DFT results

Al₂BaMg₂N₄ (space group No. 8) was studied in DFT-r2SCAN (remark: signs depend on the cell's orientation), where its piezoelectric tensor component e11 equals -0.11 C/m2, its piezoelectric tensor component e12 equals -0.08 C/m2, its piezoelectric tensor component e13 equals -0.03 C/m2, its piezoelectric tensor component e15 equals -0.05 C/m2, its piezoelectric tensor component e24 equals 0.02 C/m2 and its piezoelectric tensor component e26 equals -0.21 C/m2.

Within DFT-r2SCAN, CaHPO4 (space group P1) (remark: signs depend on the cell's orientation) is found to have a piezoelectric tensor component e21 of 0.01 C/m2, a piezoelectric tensor component e22 of 0.01 C/m2, a piezoelectric tensor component e23 of -0.07 C/m2, a piezoelectric tensor component e24 of 0.16 C/m2, a piezoelectric tensor component e25 of 0.00 C/m2 and a piezoelectric tensor component e26 of -0.04 C/m2.

gillespite II (BaFeO₁₀Si₄) was studied in r2SCAN+U and HSE06 (remark: signs depend on the cell's orientation), where its piezoelectric tensor component e14 equals 0.18 C/m2, its piezoelectric tensor component e25 equals 0.01 C/m2 and its piezoelectric tensor component e36 equals -0.03 C/m2.

Within DFT-r2SCAN, InMgNbRu (space group No. 216) (remark: signs depend on the cell's orientation) is found to have a piezoelectric tensor component e14 of -3.23 C/m2.

BeO₃Zn₂ (space group No. 44) was studied in DFT-r2SCAN (remark: signs depend on the cell's orientation), where its piezoelectric tensor component e15 equals -0.55 C/m2, its piezoelectric tensor component e24 equals 0.78 C/m2, its piezoelectric tensor component e31 equals -0.45 C/m2, its piezoelectric tensor component e32 equals 0.62 C/m2 and its piezoelectric tensor component e33 equals -0.11 C/m2.

CaGeS₂ (space group No. 26) was studied in DFT-r2SCAN (remark: signs depend on the cell's orientation), where its piezoelectric tensor component e15 equals -0.58 C/m2, its piezoelectric tensor component e24 equals -0.44 C/m2, its piezoelectric tensor component e31 equals -0.14 C/m2, its piezoelectric tensor component e32 equals -1.09 C/m2 and its piezoelectric tensor component e33 equals -1.45 C/m2.

Ag3Ge5P6 (space group I-43m) was studied in DFT-r2SCAN (remark: signs depend on the cell's orientation), where its piezoelectric tensor component e14 equals -0.12 C/m2.

Within DFT-r2SCAN, B₂F₂O₃Pb (space group No. 157) (remark: signs depend on the cell's orientation) is found to have a piezoelectric tensor component e11 of 0.18 C/m2, a piezoelectric tensor component e15 of 0.72 C/m2, a piezoelectric tensor component e31 of 1.44 C/m2 and a piezoelectric tensor component e33 of 1.49 C/m2.

Within r2SCAN+rVV10 and r2SCAN, SrCaMgBi2 (space group Cmc21) (remark: signs depend on the cell's orientation) is found to have a piezoelectric tensor component e15 of 0.08 C/m2, a piezoelectric tensor component e24 of 0.18 C/m2, a piezoelectric tensor component e31 of -0.13 C/m2, a piezoelectric tensor component e32 of 0.48 C/m2 and a piezoelectric tensor component e33 of -0.35 C/m2.

AlGaTe₄Zn (space group No. 82) was studied in r2SCAN+rVV10 and r2SCAN (remark: signs depend on the cell's orientation), where its piezoelectric tensor component e14 equals 0.05 C/m2, its piezoelectric tensor component e15 equals 0.03 C/m2, its piezoelectric tensor component e31 equals 0.02 C/m2 and its piezoelectric tensor component e36 equals 0.08 C/m2.

Cd₄HgS₅ (space group No. 160) was studied in r2SCAN+rVV10 and r2SCAN (remark: signs depend on the cell's orientation), where its piezoelectric tensor component e15 equals -0.24 C/m2, its piezoelectric tensor component e22 equals -0.36 C/m2, its piezoelectric tensor component e31 equals -0.22 C/m2 and its piezoelectric tensor component e33 equals 0.45 C/m2.

MoO₆TeZn (space group No. 18) was studied in r2SCAN+rVV10 and r2SCAN (remark: signs depend on the cell's orientation), where its piezoelectric tensor component e14 equals 0.00 C/m2, its piezoelectric tensor component e25 equals -0.12 C/m2 and its piezoelectric tensor component e36 equals -0.05 C/m2.

Within DFT-r2SCAN, AlMg₂N₄Ta (space group No. 31) (remark: signs depend on the cell's orientation) is found to have a piezoelectric tensor component e15 of 0.21 C/m2, a piezoelectric tensor component e24 of 0.20 C/m2, a piezoelectric tensor component e31 of 0.52 C/m2, a piezoelectric tensor component e32 of 0.51 C/m2 and a piezoelectric tensor component e33 of -1.66 C/m2.

Ge₄SeTe₃ (space group No. 160) was studied in r2SCAN+rVV10 and r2SCAN (remark: signs depend on the cell's orientation), where its piezoelectric tensor component e15 equals 2.49 C/m2, its piezoelectric tensor component e22 equals 1.01 C/m2, its piezoelectric tensor component e31 equals -0.33 C/m2 and its piezoelectric tensor component e33 equals 1.97 C/m2.

Within r2SCAN+rVV10 and r2SCAN, MoSe₈W₃ (space group No. 187) (remark: signs depend on the cell's orientation) is found to have a piezoelectric tensor component e22 of -0.04 C/m2.

Within DFT-r2SCAN, SrMgF4 (space group Cmc21) (remark: signs depend on the cell's orientation) is found to have a piezoelectric tensor component e15 of 0.08 C/m2, a piezoelectric tensor component e24 of 1.25 C/m2, a piezoelectric tensor component e31 of 0.05 C/m2, a piezoelectric tensor component e32 of -0.05 C/m2 and a piezoelectric tensor component e33 of -0.39 C/m2.